Simulation summary

Crystal  Symmetry  System  Theory  Result
SrPd4In  F-43m  Au substituting for Pd, 1 in 16  DFT (PBEsol)  density of states N(E) averaged over approximately E_F ± 0.4 eV 0.437 states/eV per atom
HfSnPtS6  #149  free-standing 2D crystal, 1 layer thick  r²SCAN+rVV10+SOC  formation energy from the elements -0.87 eV per atom